Within vdW-DF-C09, a neutral Ga antisite on the As site in Ga4NP2As (space group P3m1) (32 atoms per supercell, pure elements as reference) (remark: doubtful: it includes the strain energy of another functional's geometry) is found to have a formation energy E_f of 1.21 eV. The neutral Co vacancy in CoNi2Cu (space group P4/mmm) (32 atoms per supercell, pure elements as reference) was studied in SOGGA (remark: doubtful: it includes the strain energy of another functional's geometry), where its formation energy E_f equals 2.26 eV. Within DFT-r2SCAN, a neutral Ba vacancy in BaMgAuAg (space group R3m) (32-atom cell, from the pure elements) is found to have a formation energy E_f of 2.62 eV. A neutral Li interstitial in TaSi3C4 (space group Amm2) (32-atom cell, from the pure elements) was studied in r2SCAN+SOC (remark: doubtful: it includes the strain energy of another functional's geometry), where its formation energy E_f equals 1.11 eV. Within DFT-r2SCAN, a neutral Au antisite on the Ni site in TbNi4Au (space group F-43m) (24 atoms per supercell, pure elements as reference) is found to have a formation energy E_f of -0.24 eV. The neutral F interstitial in Li6AsSb (space group P-6m2) (24 atoms per supercell, pure elements as reference) was studied in DFT-HSE06 (remark: doubtful: it includes the strain energy of another functional's geometry), where its formation energy E_f equals -3.89 eV. Within BEEF-vdW, a neutral Sn antisite on the Ti site in Ti3SnH (space group Pm-3m) (35 atoms per supercell, pure elements as reference) (remark: doubtful: it includes the strain energy of another functional's geometry) is found to have a formation energy E_f of 1.03 eV. A neutral Ag vacancy in Rb5AgSb2 (space group R-3m) (32-atom cell, from the pure elements) was studied in DFT-HSE06 (remark: doubtful: it includes the strain energy of another functional's geometry), where its formation energy E_f equals 1.27 eV. Within SevenNet-l3i5 (machine-learned potential), a neutral Al antisite on the Ni site in CoNiAl6 (space group R3m) (32 atoms per supercell, pure elements as reference) is found to have a formation energy E_f of -0.61 eV. A neutral H interstitial in InGaAl3P5 (space group Cm) (30-atom cell, from the pure elements) was studied in DFT-PBEsol, where its formation energy E_f equals 1.56 eV. A neutral Sb antisite on the Mn site in Mn2Ni9Sb (space group P4/mmm) (48 atoms per supercell, pure elements as reference) was studied in DFT-r2SCAN (remark: doubtful: it includes the strain energy of another functional's geometry), where its formation energy E_f equals 0.73 eV. Within DFT-r2SCAN, a neutral vanadium antisite on the Ti site (12-fold site) in TiVCSi (space group Pmm2) (32 atoms per supercell, pure elements as reference) is found to have a formation energy E_f of 0.41 eV. Within DFT-PBEsol, the neutral Ta vacancy (6-fold site) in Ta3Si2 (space group P4/mbm) (Si-rich environment, 30 atoms per supercell) is found to have a formation energy E_f of 1.00 eV. The neutral Ga vacancy (6-fold site) in MnFe6Ga6 (space group Immm) (26 atoms per supercell, pure elements as reference) was studied in DFT-HSE06 (remark: doubtful: it includes the strain energy of another functional's geometry), where its formation energy E_f equals 3.16 eV. Within WC, the neutral Si vacancy (site 5 of 5) in GeSi5 (space group P-6m2) (Si-rich environment, 48 atoms per supercell) (remark: doubtful: it includes the strain energy of another functional's geometry) is found to have a formation energy E_f of 2.64 eV. Neutral interstitial La in LaY2Lu3O9 (space group Cm) (30 atoms per supercell, pure elements as reference) was studied in DFT-r2SCAN, where its formation energy E_f equals 6.72 eV.